Computed values

Within DFT (LDA), Ge2BiSb3Te8 (space group Cm) (remark: doubtful: it includes the strain energy of another functional's geometry) is found to have an enthalpy of mixing ΔH$_{mix}$ from the R3m end members GeSb$_{2}$Te$_{4}$ and GeBi$_{2}$Te$_{4}$ of 0.984 meV per atom.